Computed values

compound & symmetry & theory & result \\
\hline
CaAu2Ge2 & I4/mmm & DFT-r2SCAN & interband contribution to ε2 at 3 eV 12; interband contribution to ε2 at 5 eV 6.0 \\
Ta3PdN & Cmcm & DFT-r2SCAN & interband contribution to ε2 at 3 eV 15; interband contribution to ε2 at 5 eV 10 \\
Mg3AuZn2 & P4/mmm & DFT-r2SCAN & interband contribution to ε2 at 3 eV 6.0; interband contribution to ε2 at 5 eV 2.0 \\
Ca2Ir3Ge5 & Ibam & DFT-r2SCAN & interband contribution to ε2 at 0.5 eV 58; interband contribution to ε2 at 0.75 eV 32; interband contribution to ε2 at 1 eV 24; interband contribution to ε2 at 1.25 eV 19; interband contribution to ε2 at 1.5 eV 20; interband contribution to ε2 at 2 eV 14 \\
La3AgIn12 & P4/mmm & DFT-r2SCAN & interband contribution to ε2 at 0.5 eV 95; interband contribution to ε2 at 0.75 eV 81; interband contribution to ε2 at 1 eV 56; interband contribution to ε2 at 1.25 eV 54; interband contribution to ε2 at 1.5 eV 41; interband contribution to ε2 at 2 eV 22 \\
Sc2AuSe & Cmcm & DFT-r2SCAN & interband contribution to ε2 at 3 eV 6.1; interband contribution to ε2 at 5 eV 6.9 \\
La2Pt5Cu5 & Pmmm & DFT-r2SCAN & interband contribution to ε2 at 3 eV 13; interband contribution to ε2 at 5 eV 6.0 \\
Ag5Al7 & Pm & DFT-r2SCAN & interband contribution to ε2 at 3 eV 12; interband contribution to ε2 at 5 eV 2.9 \\
LaCo2Si & P63/mmc & DFT-r2SCAN & interband contribution to ε2 at 3 eV 10; interband contribution to ε2 at 5 eV 6.3 \\
ZrTa14Nb & Cmmm & DFT-r2SCAN & interband contribution to ε2 at 0.5 eV 51; interband contribution to ε2 at 0.75 eV 17; interband contribution to ε2 at 1 eV 11; interband contribution to ε2 at 1.25 eV 9.9; interband contribution to ε2 at 1.5 eV 8.4; interband contribution to ε2 at 2 eV 6.0 \\
Sc2MgN & Cmcm & DFT-r2SCAN & interband contribution to ε2 at 3 eV 6.6; interband contribution to ε2 at 5 eV 8.1 \\
CaMgCuGa & C2/m & DFT-r2SCAN & interband contribution to ε2 at 3 eV 8.4; interband contribution to ε2 at 5 eV 4.3 \\
Ni3Cu & Cmmm & DFT-r2SCAN & interband contribution to ε2 at 0.5 eV 67; interband contribution to ε2 at 0.75 eV 37; interband contribution to ε2 at 1 eV 33; interband contribution to ε2 at 1.25 eV 27; interband contribution to ε2 at 1.5 eV 21; interband contribution to ε2 at 2 eV 16 \\
Mg2Pd3Zn6 & P-1 & DFT-r2SCAN & interband contribution to ε2 at 3 eV 11; interband contribution to ε2 at 5 eV 5.6 \\
NdCuAl & P-62m & DFT-r2SCAN & interband contribution to ε2 at 3 eV 13; interband contribution to ε2 at 5 eV 8.2 \\
Zr5C3As2 & R-3m & DFT-r2SCAN & interband contribution to ε2 at 0.5 eV 14; interband contribution to ε2 at 0.75 eV 9.2; interband contribution to ε2 at 1 eV 8.4; interband contribution to ε2 at 1.25 eV 11; interband contribution to ε2 at 1.5 eV 15; interband contribution to ε2 at 2 eV 17 \\
CuIn8 & I4/mmm & DFT-r2SCAN & interband contribution to ε2 at 0.5 eV 220; interband contribution to ε2 at 0.75 eV 95; interband contribution to ε2 at 1 eV 59; interband contribution to ε2 at 1.25 eV 45; interband contribution to ε2 at 1.5 eV 32; interband contribution to ε2 at 2 eV 13 \\
Y5Si2Bi2 & Cmce & r²SCAN+rVV10 & interband contribution to ε2 at 0.5 eV 27; interband contribution to ε2 at 0.75 eV 17; interband contribution to ε2 at 1 eV 19; interband contribution to ε2 at 1.25 eV 14; interband contribution to ε2 at 1.5 eV 16; interband contribution to ε2 at 2 eV 16 \\
Ac4AgO7 & C2/m & DFT-r2SCAN & interband contribution to ε2 at 3 eV 0.59; interband contribution to ε2 at 5 eV 1.5 \\
MgVIr2 & P4/mmm & DFT-r2SCAN & interband contribution to ε2 at 3 eV 22; interband contribution to ε2 at 5 eV 10 \\
ScMgZr & P4/nmm & DFT-r2SCAN & interband contribution to ε2 at 0.5 eV 90; interband contribution to ε2 at 0.75 eV 62; interband contribution to ε2 at 1 eV 47; interband contribution to ε2 at 1.25 eV 36; interband contribution to ε2 at 1.5 eV 29; interband contribution to ε2 at 2 eV 18 \\
MnNiRhGe & I-4m2 & DFT-r2SCAN & interband contribution to ε2 at 3 eV 13; interband contribution to ε2 at 5 eV 8.7 \\
Nb4Pd4Pt3 & C2/m & DFT-r2SCAN & interband contribution to ε2 at 0.5 eV 81; interband contribution to ε2 at 0.75 eV 56; interband contribution to ε2 at 1 eV 45; interband contribution to ε2 at 1.25 eV 39; interband contribution to ε2 at 1.5 eV 30; interband contribution to ε2 at 2 eV 21 \\
Ni2SnGe & P-6m2 & DFT-r2SCAN & interband contribution to ε2 at 3 eV 12; interband contribution to ε2 at 5 eV 8.6 \\